Computed values

We ran r2SCAN+rVV10 and r2SCAN on InAlS3 in Cmc21 and found that its largest longitudinal e is 0.72 C/m², its largest longitudinal d is 10.4 pC/N, its largest shear d is 21.7 pC/N, its size of hydrostatic d is 4.3 pC/N, its largest longitudinal g is 87.7 mV m/N and its largest thickness coupling k2 is 3.8 %.
We ran r2SCAN meta-GGA on K2HAsO4·6H2O in No. 9 and found that its largest longitudinal e is 0.20 C/m², its size of hydrostatic d is 2.7 pC/N, its largest clamped film e31f is 0.20 C/m² and its largest harvesting figure is 0.8 GPa.
When KBrO3 in R3m is calculated with r2SCAN meta-GGA, the largest longitudinal e is 0.87 C/m², the largest longitudinal d is 44.7 pC/N, the largest shear d is 36.9 pC/N, the size of hydrostatic d is 32.4 pC/N, the largest longitudinal g is 535 mV m/N and the largest thickness coupling k2 is 39.8 %.
We ran r2SCAN+rVV10 and r2SCAN on Cd4 Hg1 Te5 in No. 160 and found that its largest longitudinal e is 0.11 C/m², its largest longitudinal d is 2.8 pC/N, its largest shear d is 4.8 pC/N, its size of hydrostatic d is 0.0 pC/N, its largest longitudinal g is 26.7 mV m/N and its largest thickness coupling k2 is 0.2 %.
When Lu2 Mo1 O6 in No. 121 is calculated with r2SCAN meta-GGA, the largest longitudinal e is 0.30 C/m², the largest longitudinal d is 3.2 pC/N, the largest shear d is 7.7 pC/N, the size of hydrostatic d is 0.0 pC/N, the largest longitudinal g is 31.2 mV m/N and the largest thickness coupling k2 is 0.4 %.
When Ag2GeTe2Se in Cmc21 is calculated with r2SCAN+rVV10 and r2SCAN, the largest longitudinal e is 0.26 C/m², the largest longitudinal d is 3.9 pC/N, the largest shear d is 8.6 pC/N, the size of hydrostatic d is 3.2 pC/N, the largest longitudinal g is 23.8 mV m/N and the largest thickness coupling k2 is 0.6 %.
We ran r2SCAN meta-GGA on Cu6SnWS8 in F-43m and found that its largest longitudinal e is 0.04 C/m², its largest longitudinal d is 0.7 pC/N, its largest shear d is 1.1 pC/N, its size of hydrostatic d is 0.0 pC/N, its largest longitudinal g is 8.9 mV m/N and its largest thickness coupling k2 is 0.0 %.
We ran r2SCAN+rVV10 and r2SCAN on Al2 Sn1 Te1 in No. 122 and found that its largest longitudinal e is 0.23 C/m², its largest longitudinal d is 3.4 pC/N, its largest shear d is 6.3 pC/N, its size of hydrostatic d is 0.0 pC/N, its largest longitudinal g is 28.7 mV m/N and its largest thickness coupling k2 is 0.5 %.
We ran r2SCAN+rVV10 and r2SCAN on TeSe2 in P21 and found that its largest longitudinal e is 1.95 C/m², its largest longitudinal d is 109 pC/N, its largest shear d is 147 pC/N, its size of hydrostatic d is 49.0 pC/N, its largest longitudinal g is 250 mV m/N and its largest thickness coupling k2 is 45.6 %.
We ran r2SCAN meta-GGA on Al(IO3)3 in P63 and found that its largest longitudinal e is 1.46 C/m², its largest longitudinal d is 35.9 pC/N, its largest shear d is 35.0 pC/N, its size of hydrostatic d is 32.1 pC/N, its largest longitudinal g is 359 mV m/N and its largest thickness coupling k2 is 41.8 %.
When Cs2 Se3 in No. 36 is calculated with r2SCAN+rVV10 and r2SCAN, the largest longitudinal e is 0.13 C/m², the largest longitudinal d is 6.7 pC/N, the largest shear d is 18.1 pC/N, the size of hydrostatic d is 6.8 pC/N, the largest longitudinal g is 85.8 mV m/N and the largest thickness coupling k2 is 0.9 %.
When Ga2 S1 Te3 Zn1 in No. 1 is calculated with r2SCAN+rVV10 and r2SCAN, the largest longitudinal e is 0.12 C/m², the largest longitudinal d is 2.3 pC/N, the largest shear d is 4.8 pC/N, the size of hydrostatic d is 0.5 pC/N, the largest longitudinal g is 23.0 mV m/N and the largest thickness coupling k2 is 0.2 %.